First-principles data

Si-H bond cleavage in SiH(SiH3)2-H (Si cluster model) by aqueous HF, microsolvated by 2 extra waters, 1 mol/L etchant, associative route
functional: PBE0-D3(BJ)/SMD//B3LYP-D4
remark: this method missed its lab check; the change with temperature is unreliable
log10 of the pseudo-first-order Eyring rate constant per bond in s⁻¹ at 80 °C and 1 mol/L etchant: -5.6

HZO (#7), (C_O–Sc_Hf) defect complex, polar orthorhombic phase, Hf and Zr in alternate (001) planes, charge +2, spin 1/2, on the O site with 1 Hf and 2 Zr at a mean 2.11 Å, about C1 symmetry, nucleus: Zr with 7 O at 2.09 to 2.26 Å, 3.21 Å from the atom with the most spin
functional: r2SCAN on HSE06 geometries
remark: the isotropic part lacks core polarization; in a test radical the isotropic part was over 25% off the all-electron value
anisotropic component (A∥ − A_iso)/2 of the ⁹¹Zr hyperfine tensor: -1.97 MHz

ZrSSe on ZrSe2 with the Se plane at the interface (Se-Zr-S upward), midway between AbC AcB and AbC BaC stacking, registry given bottom first, anions in caps, strained to a shared lattice constant a
functional: optB86b-vdW
remark: not checked against measurements
potential step (top vacuum minus bottom vacuum): 45.9 mV

O vacancy with 2 neighboring O replaced by 2 N, near the a-SiO2/a-InGaZnO4 interface, within non-crystalline InGaZnO4, 6.4 Å from interface no. 1
functional: HSE
remark: one site in one model
total spin magnetization in charge state +2: 0.00 μ_B

Ge vacancy with added 4 H near the interface of pseudomorphic Si0.5Ge0.5 on Si(001), d_int = 3.5 Å (in Si0.5Ge0.5, from interface #1)
functional: r²SCAN
remark: one site in one model; a nearby site is lower; a lower state of another sort isn't counted; not checked against measurements
total energy gain from adding 4 free H atoms, charge state 0 throughout: 11.07 eV
Eb(4 H), free-atom reference, positive if bound, EF at EV(Si0.5Ge0.5): 11.07 eV

missing oxygen atom with 2 added fluorine atoms near the Ge(001)/HfO2 interface, 0.4 Å deep in a-HfO2 from interface 1 (top (001) surface of Ge)
functional: HSE
remark: one site in one model
total spin magnetization in charge state 0: 0.00 μ_B

wurtzite gallium nitride (#186), (Be_Ga–Li_i) defect complex, lowest-energy structure taken separately for each charge
functional: r²SCAN
remark: not checked against measurements
relaxation volume in charge state 0: -2.9 Å³
formation energy sensitivity to equibiaxial tensile strain in the (001) plane for the defect with charge 0, ∂E_form/∂ε: 57 meV/%
strain sensitivity of the defect formation energy under [100] uniaxial tensile stress, signed minimum over orientations (q = 0): 18 meV/%
strain derivative of the defect formation energy for uniaxial stress along [100] (tensile strain positive), charge state 0, maximum over defect orientations: 20 meV/%

Si2Cl6 on hydroxylated wz-ZnO(0001) with 5.6 nm⁻² bridging OH, coverage 0.92 × 10¹⁴ cm⁻², molecular state
functional: r2SCAN+rVV10
remark: the slab has an unscreened polarization field; at best metastable, as a reacted form is lower in r2SCAN+rVV10; a bond of the surface opens
minimum Si-O distance between adsorbate Si and surface O: 1.68 Å
length of the shortest O-H···Cl H-bond, measured from the surface H atom to the acceptor: 2.28 Å
largest change in silicon-chlorine bond length on adsorption: 0.220 Å
largest Si-Si bond length change upon adsorption: 0.042 Å

ligand exchange [VO(H2O)5]²⁺ + C5H7O2⁻ ⇄ [VO(C5H7O2)(H2O)3]⁺ + 2 H2O in aqueous medium, ligand, in any protonation state: acetylacetonate
functional: r2SCAN-D4/SMD//B3LYP-D4 with no outer waters
remark: the same calculation in ωB97M-V/SMD missed its lab check; the method's mean absolute error on like measurements is 10.1 log units
log10 of the association constant at 25 °C: 23.9

loss of H⁺ and H2O from [Sr(C4H5O6)(H2O)7]⁺ to give [Sr(C4H4O6)(H2O)6] in water, ligand, in any protonation state: L-tartrate
functional: ωB97M-V/SMD//B3LYP-D4 with 12 explicit outer waters
remark: this method missed its lab check; the method's mean absolute error on like measurements is 1.6 log units
pK_a at 25 °C: 4.4
standard molar Gibbs energy of reaction at 25 °C: 25.1 kJ/mol

dimerized (100) surface of Si0.5Ge0.5 with (2×1) periodicity and one hydrogen atom adsorbed on each dimer atom, Cl atom (bonded to Ta; Cl-Ta 2.34 Å; one of 4 alike) of intact adsorbed TaCl5, adsorbed at an areal density of 0.82/nm²
functional: r2SCAN on r2SCAN+rVV10 geometries
remark: one random arrangement of the alloy
Cl Bader charge (ground state): -0.55 e
Cl Bader charge (core-hole state, incl. hole charge): 0.06 e
adsorbate Bader electron gain in the core-hole state (overstates charge transfer): 0.15

gas-phase protolysis Mo(CH2CHCH2)Cp(CO)2 + HBr → MoCpBr(CO)2 + CH3CHCH2
functional: PW6B95-D3(BJ)//ωB97X-D3(BJ)
remark: the same calculation in ωB97M-V missed its lab check on activation energies
ΔH‡ (298 K, singlet path, vs. separated reactants): 55.9 kJ/mol

h-boron nitride (#194), (Be_B–V_N) defect complex, at the measured lattice, charge +1, spin 1/2, about Cs symmetry, nucleus: N with 3 B at 1.38 to 1.48 Å, 1.38 Å from the atom with the most spin, mean of 2 alike, the higher in isotropic coupling's size of 2 such
functional: DD-PBE0 on HSE06 geometries
remark: this charge is never the stable one; the sign means little, as η is near 1
¹⁴N quadrupole coupling constant e²qQ/h: 0.55 MHz

(-111) face of monoclinic-phase HfO2 hydroxylated to 2.3 terminal and 2.3 bridging OH nm⁻² with 2.3 coadsorbed H2O nm⁻², O atom (bonded to C, and to Hf of the surface) of intact adsorbed Mo(CO)6, adsorbed at an areal density of 0.76/nm²
functional: HSE06 ΔSCF on r2SCAN+rVV10 geometries
remark: not checked against measurements
shift in O 1s binding energy from O bonded to C in gaseous hexacarbonylmolybdenum: -0.50 eV

amorphous In-Ga-Zn oxide (In:Ga:Zn = 1:1:2), O atom (bonded to 2 In and 2 Zn at 1.95 to 2.45 Å), defect-free, quenched sample 7
functional: HSE06 on r2SCAN geometries
remark: such values missed their lab check; a learned potential made the glass
nuclear quadrupole coupling constant C_Q of ¹⁷O: -2.62 MHz

aqueous [Mo(C3H2O4)(H2O)4]⁺, octahedral, quartet, ligand bound by 2 carboxyl O; ligand, in any protonation state: malonate
functional: B3LYP-D4/C-PCM with no outer waters
largest harmonic vibrational wave number ν̃: 3796 cm⁻¹

wet-chemical scission of the organosilicate low-k model compound Si(OSiH3)(CH3)2–OSiH3 at its Si–O bond by HF combined with HCl in aqueous medium, associative mechanism, 3 additional explicit waters, preformed etchant complex at 1 mol/L
functional: ωB97M-V/SMD//B3LYP-D4
remark: this method missed its lab check
Gibbs free energy barrier at 25 °C (largest rise from the reactants or any preceding minimum): 76.5 kJ/mol
log10 of the reaction rate per bond in 1/s from the Eyring equation at 25 °C with the preassociated etchant complex at 1 M: -0.6

*AlH(CH3)2Cl → *Al(CH3)2Cl + *H on Ni2Al3(10-11) (Al-terminated)
functional: optB88-vdW//rev-vdW-DF2
remark: the same calculation in rev-vdW-DF2 missed its lab check
activation energy (Ea) relative to the adsorbed reactant state: 0.44 eV

reaction Mo(CH2CHCH2)Cp(CO)2* + O* → Mo(CH2CCH2)Cp(CO)2* + OH* on Mo(111)
functional: rev-vdW-DF2
TS C···H distance (bond cleavage): 1.60 Å
H-O bond length in the transition state (forming bond): 1.18 Å
ν_imag of the transition state (magnitude, slab frozen): 1163 cm⁻¹
q_ads(TS), net Bader charge: -3.57 e
ΔZPE‡ (forward): -0.19 eV

α-alumina, Au_Al center, charge 0, spin 1, about C3 symmetry, nucleus: Al with 6 O at 1.82 to 1.99 Å, 3.25 Å from the atom with the most spin, mean of 3 alike
functional: HSE
remark: the isotropic part lacks core polarization
smallest-magnitude principal component of A(²⁷Al): -1.61 MHz
principal ²⁷Al hyperfine coupling of second-largest magnitude: -2.52 MHz
²⁷Al principal hyperfine constant Aii (largest in magnitude): -2.97 MHz

homogeneous gas-phase silylation step MoO2I2 + Si2Cl6 → MoO2(SiCl3)I + SiCl3I
functional: ωB97X-D3(BJ)
remark: a species has a lower, rearranged form
Mo-Si bond length in the first product (bond formed by the reaction): 2.53 Å
Mayer bond index for the Mo-Si bond formed in the first product: 0.89
net atomic charge of Mo in the first product by Hirshfeld partitioning: 0.70 e

CrF3 bulk phase (R-3c), etch reaction CrF3(s) + Hacac(g) → CrF2(acac)(g) + HF(g)
functional: r2SCAN+rVV10
overall reaction energy, normalized per atom removed: 2.96 eV

surface step NH3* + I* ⟶ NH2* + HI* on Mo5Si3(110) terminated by Si
functional: RPBE//rev-vdW-DF2
remark: not checked against measurements
ΔE of reaction with adsorbates at infinite separation: 1.23 eV

solid In(C8H7F3NO2)3 (C8H7F3NO2 has SMILES Cc1nc(C=C([O-])C(F)(F)F)oc1C), molecular crystal, space group Pbca, 8 formula units per primitive cell, hypothetical packing copied from the Al analogue
functional: r2SCAN+rVV10//rev-vdW-DF2
remark: the same calculation in rev-vdW-DF2 missed its lab check on differences between like compounds
vibrationless sublimation energy Δ_subE at 0 K: 190.2 kJ/mol
enthalpy of sublimation at 298 K, estimated as the static sublimation energy minus 2RT: 185.2 kJ/mol